{"compound": "isolated slab with 4 metal-atom layers built from bulk non-polar Pbcn Hf0.5Zr0.5O2 in the (010) orientation", "system": "hkl relative to a 4.9 Å × 5.7 Å × 5.2 Å cell, alternating Hf and Zr cation planes, unpassivated", "method": "r2SCAN+rVV10", "remark": "not checked against measurements", "average bond length d_avg of O coordinated to 2 metal atoms at the surface with lower E_vac [Å]": 2.02, "average Bader charge of 2-fold cation-coordinated oxygen at the lower-vacuum-level surface [e]": -1.28, "average bond length d_avg of O coordinated to 3 metal atoms at the surface with lower E_vac [Å]": 2.08, "average Bader charge of 3-fold cation-coordinated oxygen at the lower-vacuum-level surface [e]": -1.32}
{"compound": "rhombohedral BaTiO3", "system": "arsenic replacing oxygen", "method": "DFT-r2SCAN", "nearest-neighbour distance dNN of As (neighbour: O), charge +5 [Å]": 1.91, "As displacement from the ideal lattice site, charge state +5 [Å]": 0.68, "nearest-neighbour distance dNN of As (neighbour: O), charge +3 [Å]": 1.82, "As displacement from the ideal lattice site, charge state +3 [Å]": 0.91, "nearest-neighbour distance dNN of As (neighbour: Ti), charge 0 [Å]": 2.32, "As displacement from the ideal lattice site, charge state 0 [Å]": 0.08}
{"compound": "a shorted capacitor of tetragonal (P4mm) PbZr0.5Ti0.5O3 (001) between VO2-ended SrVO3(001) electrodes", "system": "17 cation planes thick, ending in PbO, ordered alloy, cubic perovskite SrVO3 strained to fit the film, abrupt single-domain model, planes counted from the interface that the polarization points away from", "method": "r2SCAN+rVV10", "remark": "not checked against measurements", "local cation–anion polar displacement normal to the interface at cation plane 1 [Å]": 0.34, "local cation–anion polar displacement normal to the interface at cation plane 2 [Å]": 0.33, "local cation–anion polar displacement normal to the interface at cation plane 3 [Å]": 0.41, "local cation–anion polar displacement normal to the interface at cation plane 4 [Å]": 0.32, "local cation–anion polar displacement normal to the interface at cation plane 5 [Å]": 0.42, "local cation–anion polar displacement normal to the interface at cation plane 6 [Å]": 0.32}
{"compound": "4H-SiC", "system": "nitrogen replacing carbon paired with nitrogen replacing carbon, 4H polytype, charge 0, Cs symmetry, atom: the defect's N with the longer distance to its nearest Si, with 4 Si as neighbours", "method": "DFT-r2SCAN", "highest single-atom vibrational wavenumber with all other atoms frozen [cm-1]": 670, "middle principal Einstein frequency of the atom with the rest of the lattice held fixed [cm-1]": 622, "Einstein wavenumber along the softest principal axis (all other atoms fixed) [cm-1]": 457}
{"compound": "phosphosilicate glass with one P to eight Si (modelled as Si32P4O74)", "system": "one H2O molecule", "method": "rev-vdW-DF2 on r2SCAN+rVV10 geometries", "remark": "not checked against measurements; the glass is a bond-switching model; in some cells a lower path may be missing, or one of the path's saddles is unconfirmed, so the barrier may be too low", "median permeation barrier over 5 cells (highest point on the lowest-barrier path through the glass, relative to the free gas) [eV]": 0.27, "overall diffusion barrier along the optimal minimum-energy path (MEP) through the glass, referenced to the lowest-energy site (5-cell median) [eV]": 0.77}
{"compound": "perovskite SrTiO3 with 2 substitutional Y_Sr and 1 V_Sr in 8 formula units", "system": "lowest arrangement found, stress-free, space group Pmm2, pseudocubic axes a ≤ b ≤ c, single domain at 0 K and fixed strain", "method": "DFT-PBEsol", "remark": "the same calculation in r2SCAN+rVV10 missed its lab check; the cell is polar, so this may be a frozen ferroelectric's response; omits the quantum motion that keeps real SrTiO3 non-polar", "differential permittivity along b averaged over fields from −1 to +1 MV/cm": 78.1, "induced polarisation along the b axis at 1 MV/cm [μC cm⁻²]": 6.83, "Wst (1 MV/cm, E ∥ b) [J/cm³]": 3.31}
{"compound": "one F atom replacing one O atom in amorphous Ga-Zn oxide (Ga:Zn atomic ratio 1:5)", "system": "O site originally coordinated by Ga (1.87 Å) and three Zn (2.02, 2.03, 2.12 Å), EF at the CBM, referenced to ½F2 and ½O2", "method": "HISS", "remark": "a learned potential made the glass; not checked against measurements; one site in one model; the ion has left its site, so it's more like an interstitial near a neutral vacancy", "ΔEf (charge -1) [eV]": 0.13}
{"compound": "a-SiO2 (4.1 OH/nm²)", "system": "band of the bend of CH bonded to two C and Hf (mixed with the C-C stretch of CH bonded to two C and Hf; the 3rd highest in wavenumber of 6 such; 2 modes per cell) at the reacting site after the step O-H* + O-Hf(C5H5)(NMe2)2* → (O)2Hf(C5H5)(NMe2)* + HNMe2 (earlier: HfCp(NMe2)3 binds at O-H and loses NMe2 as HNMe2), 1.5 nm² surface cell", "method": "DFT-PBEsol", "remark": "not checked against measurements; one small patch, and a learned potential made the glass; the product may have lower forms; rough, from few k-points", "in-plane infrared intensity Ix + Iy per cell [km/mol]": 3.2}
{"compound": "hydrogen at an interstitial site near the junction of orthorhombic-phase Hf0.5Zr0.5O2(100) and amorphous SiO2", "system": "d = 2.8 Å from interface 2 into a-SiO2, bonding: 1 O (q = +1), 1 Si + 1 Zr (q = -1)", "method": "HISS", "remark": "one site in one model; a metastable level in HSE06; its depth differs with its charge; the same calculation in HSE06 missed its lab check", "position of the +1/0 level above the valence-band top of orthorhombic Hf0.5Zr0.5O2 [eV]": 5.70, "position of the 0/-1 level above the valence-band top of orthorhombic Hf0.5Zr0.5O2 [eV]": 3.03}
{"compound": "amorphous multicomponent oxide with In, Ga and Zn cations in a mole ratio of 4:1:1", "system": "O atom (bonded to 2 In and 1 Ga; 2.68 Å from the defect) at an O vacancy (charge +2; the missing O was bonded to 2 In and 2 Ga; nearest metals Ga at 2.2 Å, In at 2.3 Å, In at 2.5 Å, Ga at 2.8 Å and Zn at 3.3 Å)", "method": "LAK on r2SCAN geometries", "remark": "such values missed their lab check; a learned potential made the glass; includes a lasting rearrangement of the glass", "¹⁷O quadrupolar coupling constant C_Q [MHz]": 3.06}
{"compound": "reaction RhH2Cl(g) → RhH2(g) + Cl(g)", "method": "PBE0-D3(BJ)//ωB97X-D3(BJ)", "remark": "not checked against measurements; a species has a lower, rearranged form", "bond dissociation energy D_0 [eV]": 3.09}
{"compound": "α-Al2O3 (surface orientation (0001), no adsorbates)", "system": "ordered monolayer of the carboxylic acid C5H10O2 (R-COOH → RCOO* + H*, R = butyl, H* on a surface anion)", "method": "BEEF-vdW on rev-vdW-DF2 geometries", "remark": "not checked against measurements; a small difference, which magnifies errors; at one density or more, a surface atom has sunk, which raises the work function, and another form may be as low", "differential reaction energy per molecule from 2.56 to 3.41 molecules/nm² (negative = favorable) [eV]": -2.0, "differential reaction energy per molecule from 3.41 to 5.11 molecules/nm² (negative = favorable) [eV]": -2.2}
{"compound": "amorphous HfO2 (6.7 F nm⁻²)", "system": "reaction Hf(CH3)3* + F* + CH4(g) → Hf(CH3)4* + HF(g) at a top Hf atom (originally bonded to 5 F and 1 O), 1.19 nm² supercell", "method": "rev-vdW-DF2//r2SCAN+rVV10", "remark": "not checked against measurements; a state may be metastable; one patch of a glass that a learned potential made; the surface is metastable, as it has a lower form", "ΔE of ligand uptake [eV]": 3.27}
{"compound": "gas-phase reaction Pt(mmp)2 → Pt(mmp) + mmp", "system": "mmp: 1-methoxy-2-methyl-2-propoxo", "method": "a collision-limit estimate on ωB97M-V//PBE0-D3(BJ)", "remark": "not checked against measurements", "log10(k∞,max/s⁻¹) at 200 °C": -22.5, "log10(k∞,max/s⁻¹) at 300 °C": -14.6, "log10(k∞,max/s⁻¹) at 400 °C": -9.1}
{"compound": "cubic LiPtGa2", "space_group": "Fm-3m, cubic", "system": "r²SCAN geometry", "method": "r2SCAN+SOC + Boltzmann transport with a constant mean free path", "remark": "not checked against measurements", "orbital MR (B ⊥ I, Bλ = 100 T nm, three-axis average) [%]": 0.59, "orbital MR (B ⊥ I, Bλ = 1000 T nm, three-axis average) [%]": 21, "orbital Δρ/ρ (B ∥ I, three-axis average, Bℓ = 100 T nm) [%]": 0.52, "orbital Δρ/ρ (B ∥ I, three-axis average, Bℓ = 1000 T nm) [%]": 18}
{"compound": "the gas-phase ligand exchange TaCl5 + AlI3 → TaCl4I + AlClI2", "method": "collision-limit rate theory on CCSD(T)//ωB97X-D3(BJ)", "remark": "not checked against measurements; no saddle was found, and the real rate may be far lower", "log10 rate constant (upper bound, cm3 molecule-1 s-1, 100 °C, high-P limit)": -9.8, "log10 rate constant (upper bound, cm3 molecule-1 s-1, 200 °C, high-P limit)": -9.8, "log10 rate constant (upper bound, cm3 molecule-1 s-1, 300 °C, high-P limit)": -9.7, "log10 rate constant (upper bound, cm3 molecule-1 s-1, 400 °C, high-P limit)": -9.7}